DFT results

Calculations on Al4AsP3O16 in I-4 with PBEsol yield an AlAsO4–AlPO4 mixing energy (I-4 endmembers as reference) of 1.761 meV per atom.